We ran r²SCAN on La5Ni5Cu2 (C2/m) and found that its La-5d N(EF) per eV per La atom is 0.81, its La-4f N(EF) per eV per La atom is 0.086, its Ni-3d N(EF) per eV per Ni atom is 0.38 and its Cu-3d N(EF) per eV per Cu atom is 0.099.
We ran r2SCAN+rVV10 on CoNi2Se6 (C2/m, no. 12) and found that its Ni-3d N(EF) per eV per Ni atom is 0.15, its Co-3d N(EF) per eV per Co atom is 0.37 and its Se-4p N(EF) per eV per Se atom is 0.32.
We ran r²SCAN on GeTa3S6 (P6_3/mcm, no. 193) and found that its Ge-4s N(EF) per eV per Ge atom is 0.011, its Ge-4p N(EF) per eV per Ge atom is 0.091, its Ta-5d N(EF) per eV per Ta atom is 0.62 and its S-3p N(EF) per eV per S atom is 0.068.
When Na2FeRuO6 (P21/c) is calculated with r2SCAN+U, the Fe-3d N(EF) per eV per Fe atom is 0.086, the Ru-4d N(EF) per eV per Ru atom is 0.95 and the O-2p N(EF) per eV per O atom is 0.26.
When Zn3IrCa4 (Pmm2, no. 25) is calculated with r²SCAN, the Ca-3d N(EF) per eV per Ca atom is 0.52, the Ir-5d N(EF) per eV per Ir atom is 0.32 and the Zn-3d N(EF) per eV per Zn atom is 0.007.
When BaIn4Ge2 (P42/mnm) is calculated with r²SCAN, the Ba-5d N(EF) per eV per Ba atom is 0.31, the In-5s N(EF) per eV per In atom is 0.12, the In-5p N(EF) per eV per In atom is 0.21, the Ge-4s N(EF) per eV per Ge atom is 0.092 and the Ge-4p N(EF) per eV per Ge atom is 0.33.
We ran r²SCAN on In3Bi2O8 (C2/m, no. 12) and found that its Bi-6s N(EF) per eV per Bi atom is 0.41, its Bi-6p N(EF) per eV per Bi atom is 0.036, its In-5s N(EF) per eV per In atom is 0.006, its In-5p N(EF) per eV per In atom is 0.017 and its O-2p N(EF) per eV per O atom is 0.39.
When NiGdC2 (Amm2, no. 38) is calculated with r²SCAN, the Gd-5d N(EF) per eV per Gd atom is 0.39, the Gd-4f N(EF) per eV per Gd atom is 0.025, the Ni-3d N(EF) per eV per Ni atom is 0.25 and the C-2p N(EF) per eV per C atom is 0.13.
We ran r²SCAN on Pt6Fe5Mn (Cmmm, no. 65) and found that its Mn-3d N(EF) per eV per Mn atom is 0.20, its Fe-3d N(EF) per eV per Fe atom is 0.65 and its Pt-5d N(EF) per eV per Pt atom is 0.25.
When Pd6AlSe2 (I4mm) is calculated with r²SCAN, the Pd-4d N(EF) per eV per Pd atom is 0.39, the Al-3p N(EF) per eV per Al atom is 0.11 and the Se-4p N(EF) per eV per Se atom is 0.63.
When Ni3S (C2, no. 5) is calculated with r²SCAN, the Ni-3d N(EF) per eV per Ni atom is 0.87 and the S-3p N(EF) per eV per S atom is 0.27.
We ran r²SCAN on BaZn4Ga2 (Cmmm) and found that its Ba-5d N(EF) per eV per Ba atom is 0.50, its Zn-3d N(EF) per eV per Zn atom is 0.008, its Ga-4s N(EF) per eV per Ga atom is 0.045 and its Ga-4p N(EF) per eV per Ga atom is 0.42.
We ran r²SCAN on MgAg4In (C2/m) and found that its Ag-4d N(EF) per eV per Ag atom is 0.036, its In-5s N(EF) per eV per In atom is 0.082 and its In-5p N(EF) per eV per In atom is 0.48.
We ran r²SCAN on ZnLa4GeO (Cmcm, no. 63) and found that its La-5d N(EF) per eV per La atom is 1.07, its La-4f N(EF) per eV per La atom is 0.14, its Zn-3d N(EF) per eV per Zn atom is 0.015, its Ge-4s N(EF) per eV per Ge atom is 0.010, its Ge-4p N(EF) per eV per Ge atom is 0.17 and its O-2p N(EF) per eV per O atom is 0.028.
When Ba4Ga3Si20 (Pm-3n) is calculated with r²SCAN, the Ba-5d N(EF) per eV per Ba atom is 0.99, the Ga-4s N(EF) per eV per Ga atom is 0.066, the Ga-4p N(EF) per eV per Ga atom is 0.28 and the Si-3p N(EF) per eV per Si atom is 0.42.
We ran r²SCAN on Sc6SiS5 (C2/m, no. 12) and found that its Sc-3d N(EF) per eV per Sc atom is 0.72, its Si-3p N(EF) per eV per Si atom is 0.085 and its S-3p N(EF) per eV per S atom is 0.058.